| Formula | Symmetry | Case | Method | Theoretical energy gap [eV] |
|---|---|---|---|---|
| Ge2Sn3Si3 | R3m | at 2 GPa | PBE+D3(BJ) | 0.00 |